Calculated properties

| Formula | Symmetry | Method | Result |
|---|---|---|---|
| Sr2YCu2MnO7 | Ima2 | r²SCAN+U | Mn–O nearest-neighbor distance 1.86 Å; Cu–O nearest-neighbor distance 1.92 Å; Y–O nearest-neighbor distance 2.38 Å; Sr–O nearest-neighbor distance 2.47 Å |
| SiS2 | P21/c | r²SCAN+rVV10 | Si–S nearest-neighbor distance 2.13 Å |
| HfTiCu2 | Pmmn | r²SCAN | Ti–Cu nearest-neighbor distance 2.65 Å; Hf–Cu nearest-neighbor distance 2.67 Å |
| BiKrF7 | P21/c | r²SCAN+rVV10 | Kr–F nearest-neighbor distance 1.81 Å; Bi–F nearest-neighbor distance 1.98 Å |
| C9H8BrNO2 | P-1 | r²SCAN+rVV10 | C–H nearest-neighbor distance 1.08 Å; O–N nearest-neighbor distance 1.23 Å; nearest-neighbour C–C distance 1.35 Å; C–Br nearest-neighbor distance 1.89 Å |
| Ta4S9Cl8 | I4mm | r²SCAN+rVV10 | nearest-neighbour S–S distance 2.06 Å; Ta–Cl nearest-neighbor distance 2.32 Å; Ta–S nearest-neighbor distance 2.48 Å |
| Co2Ni5Pt2 | C2/m | r²SCAN | Co–Ni nearest-neighbor distance 2.44 Å; nearest-neighbour Ni–Ni distance 2.48 Å; Ni–Pt nearest-neighbor distance 2.53 Å |
| Pt2CuB2 | I4/mmm | r²SCAN | Pt–B nearest-neighbor distance 2.14 Å; Pt–Cu nearest-neighbor distance 2.66 Å |
| Cs2ZnI4 | Pnma | r²SCAN+rVV10 | Zn–I nearest-neighbor distance 2.59 Å; Cs–I nearest-neighbor distance 3.77 Å |
| HfNb4Mo5 | P4/mmm | r²SCAN | Nb–Mo nearest-neighbor distance 2.76 Å; Hf–Mo nearest-neighbor distance 2.87 Å |
| LiAm3TaO6 | R-3c | r²SCAN | Ta–O nearest-neighbor distance 2.01 Å; Li–O nearest-neighbor distance 2.28 Å; Am–O nearest-neighbor distance 2.41 Å |
| BaSb2 | Pc | r²SCAN+rVV10 | nearest-neighbour Sb–Sb distance 2.80 Å; Ba–Sb nearest-neighbor distance 3.45 Å |
| NaLi2SiF8 | P2/m | r²SCAN | Si–F nearest-neighbor distance 1.69 Å; nearest-neighbour F–F distance 1.92 Å; Li–F nearest-neighbor distance 2.00 Å; Na–F nearest-neighbor distance 2.27 Å |
| MgAg4Au4 | I4/mmm | r²SCAN | Mg–Au nearest-neighbor distance 2.86 Å; nearest-neighbour Ag–Ag distance 2.88 Å |
| Na2MnGa2O6 | C2/m | r²SCAN+U | Mn–O nearest-neighbor distance 1.91 Å; Ga–O nearest-neighbor distance 1.98 Å; Na–O nearest-neighbor distance 2.37 Å |
| Nb15Rh | Pm-3m | r²SCAN | Nb–Rh nearest-neighbor distance 2.82 Å; nearest-neighbour Nb–Nb distance 2.84 Å |
| CuCdCl4·4H2O | P-1 | r²SCAN+rVV10 | O–H nearest-neighbor distance 0.97 Å; Cu–O nearest-neighbor distance 1.93 Å; H–Cl nearest-neighbor distance 2.25 Å; Cu–Cl nearest-neighbor distance 2.32 Å; Cd–Cl nearest-neighbor distance 2.60 Å |
| AuCrGeS3 | Cmcm | r²SCAN | Au–S nearest-neighbor distance 2.34 Å; Cr–S nearest-neighbor distance 2.42 Å; Ge–S nearest-neighbor distance 2.47 Å |
| GdPdTl | P-62m | r²SCAN | Pd–Tl nearest-neighbor distance 2.82 Å; Gd–Pd nearest-neighbor distance 3.06 Å |
| BiMn2SnO6 | P1 | r²SCAN+U | Mn–O nearest-neighbor distance 1.91 Å; Sn–O nearest-neighbor distance 2.03 Å; Bi–O nearest-neighbor distance 2.24 Å |
| C10H10N4O2 | P-1 | r²SCAN+rVV10 | H–O nearest-neighbor distance 0.97 Å; C–H nearest-neighbor distance 1.08 Å; C–N nearest-neighbor distance 1.16 Å |
| La6Cu2Ag | Immm | r²SCAN | nearest-neighbour Cu–Cu distance 2.50 Å; La–Cu nearest-neighbor distance 2.91 Å; La–Ag nearest-neighbor distance 3.24 Å |
| KAcSnS4 | P21/m | r²SCAN+rVV10 | Sn–S nearest-neighbor distance 2.35 Å; Ac–S nearest-neighbor distance 3.01 Å; K–S nearest-neighbor distance 3.16 Å |
| HfAg5 | C2/m | r²SCAN | nearest-neighbour Ag–Ag distance 2.84 Å; Hf–Ag nearest-neighbor distance 2.89 Å |